Calculated properties

compound & case & theory & remark & result \\
\hline
Si(100)-(2×1), with one H on each dimer atom, then modified (added HCl: 3.4 per nm²) & recoil ejection of H from the surface, kick along the outward normal to the H atom, which has 1 H-Si bond to the surface and lies 2.10 Å below the highest atom, 1.18 nm² cell at 0 K & r²SCAN molecular dynamics & this method missed its lab check on differences between elements' cohesive energies & threshold recoil energy E_th 3.61 eV; threshold recoil energy / frozen-atom removal energy 1.03 \\
amorphous In-Ga mixed oxide with a molar In-to-Ga ratio of 1:5 & O atom (neighbours Ga at 1.93 Å (which has 4 O), Ga at 1.99 Å (4 O), In at 2.19 Å (5 O), In at 2.36 Å (6 O); 2.33 Å from the defect) at an O vacancy holding one H (charge +1; as H on metal; the missing O was bonded to 1 In and 2 Ga; nearest metals Ga at 1.9 Å, Ga at 2.1 Å, In at 2.2 Å, Ga at 3.6 Å and Ga at 3.6 Å) & LAK ΔSCF on r²SCAN geometries & not checked against measurements; a learned potential made the glass; without the cell's charged background, about 0.2 eV higher per unit of positive charge & O 1s core-level binding energy shift relative to the O average in the defect-free film 0.86 eV \\
Fe_2 cluster on 1L-WS₂ & best structure from the search, no reaction with the substrate & DFT (PBEsol) & the same calculation in r2SCAN+rVV10 missed its lab check; rests on an intact structure that is metastable against reacting with the surface & energy gain per atom on clustering of isolated adatoms (positive if clustering is favorable) 0.33 eV; E_detach (one atom to an isolated adatom) 0.65 eV; E_f/atom, referenced to the bulk metal 2.76 eV; binding energy per atom relative to free atoms (positive = bound) 2.89 eV \\
F/H-terminated GaN(101̄0) (one F per surface Ga, one H per surface N) & etch step *GaF + *NH + HF(g) + H2O(g) → *GaF-F + *NH-H + H2O(g) (HF splitting its H-F bond over GaF and NH, with H2O as the proton's relay), A_cell = 0.99 nm² & rev-vdW-DF2//r²SCAN+rVV10 & not checked against measurements; a higher saddle may lie on the way; the saddle covers only a later part of the step & forward barrier from the adsorbed state 1.75 eV; barrier height relative to the separated reactants 0.51 eV; overall activation energy (maximum energy rise from any state to any later state, desorption included) 2.12 eV \\